At the RPBE level, O diffusion along the Σ5 (001) twist grain boundary in bcc Mo (remark: the same calculation in r2SCAN missed its lab check) shows a diffusion barrier of interstitial O along [310] of 0.88 eV and a diffusion barrier of interstitial O along [-130] of 0.88 eV.